DFT results

Formula & Space group & System & Theory & Result & lab value \\
\hline
ScIn$_2$Sb$_2$As & P$\bar{6}$m2, no. 187 & - & DFT (LDA) & atomic volume 32.3 A^3/atom & - \\
HfZrCo$_6$B & P4mm, no. 99 & under biaxial strain of -3.6% in the (100) plane & WC & net spin moment 0.27 μB/atom & - \\
zinc-blende GaAs & F$\bar{4}$3m, no. 216 & - & GW (G₀W₀@PBE) & theoretical lowest direct bandgap 0.845 eV & band gap = 1.43 eV (zincblende) \\
AlIn3N4 & Pmm2 & - & PBE+D3(BJ) & formation enthalpy 0.07 eV/atom & - \\